First-principles data

Calculations on orthorhombic NbO₅Ta [Pmc2₁] (uniaxial strain ∥ [010]: +0.75%) with HSE06@PBE yield a theoretical band-gap energy of 4.54 eV.

Calculations on rhombohedral CoMgO₂ [R3̄m] (4 GPa) with r2SCAN meta-GGA yield a theoretical band-gap energy of 0.67 eV.